Q: What does transition-state theory on RPBE//r2SCAN+rVV10 give for the etch step (*O)SiF3 + H2O(g) → *OH + SiF3(OH)(g) (H2O breaking the last Si-O back bond; once the site has reacted with 2 HF) on hydroxylated α-quartz SiO2(10-10) with 7.6 vicinal silanols nm⁻² (periodic slab with a lateral area of 1.31 nm²) (remark: r2SCAN+rVV10 missed its lab check on barriers)?
A: The log10 of the rate of crossing the barrier in s⁻¹ (from the gas at 1 Torr, per free site, 25 °C) is -17.4, the log10 of the rate of crossing the barrier in s⁻¹ (from the gas at 1 Torr, per free site, 250 °C) is -9.4, the log10 of the rate of crossing the barrier in s⁻¹ (from the gas at 1 Torr, per free site, 600 °C) is -5.1, the log10 of the rate constant of crossing the barrier in s⁻¹ (from the adsorbed state, 25 °C) is -10.7 and the log10 of the rate constant of crossing the barrier in s⁻¹ (from the adsorbed state, 250 °C) is -1.1.